Calculated properties

Crystal, Symmetry, System, Functional, Result
dimolybdenum carbide (Mo₂C), -, "(112̄0)-oriented film, ~10 Å thick, outermost Mo replaced by W", r²SCAN, density of states N(E) averaged over approximately E_F ± 0.2 eV 0.688 states/eV per atom
CsFeI₃, "C2/m, monoclinic", -, optB86b-vdW+U, magnetic moment 0.8 μ_B/atom
RbAgHgSe₂, "C2/m, monoclinic", "(010) surface, slab thickness = 8.8 Å", GGA-PBEsol, ionization potential 4.2 eV
RbLi2InCl6, R-3, "(11-20) surface, 12.7 Å film", HSE, surface energy 0.2 J/m2